Simulation summary

Compound, Symmetry, Theory, Modulus of rigidity [GPa], E [GPa]
Al2Zr3O6(BO3)2, "R-3, No. 148", r2SCAN meta-GGA, 90, 230
KMgHF2, "Pmma, No. 51", r²SCAN+rVV10, 46, 110
Hf2TlC, R-3m, r2SCAN meta-GGA, 89, 220
nickel metavanadate, "P21/c, No. 14", r2SCAN meta-GGA, 62, 160
Li2CuGe, "F-43m, No. 216", r2SCAN meta-GGA, 48, 116
LiPdH3, "Pm-3m, No. 221", r2SCAN meta-GGA, 41, 108
CaHgTi2O6, "R3, No. 146", r2SCAN meta-GGA, 69, 180
NbFeRuAl, "P4/nmm, No. 129", r2SCAN meta-GGA, 139, 348
Li2HfTiRhIrGeSi, "R3m, No. 160", r2SCAN meta-GGA, 81, 208
Ruddlesden–Popper Sr3Sn2O7, "Cmc21, No. 36", r2SCAN meta-GGA, 65, 169
potassium alanate, "Pnma, No. 62", r²SCAN+rVV10, 8, 21
YPtSi3, "I4mm, No. 107", r2SCAN meta-GGA, 49, 132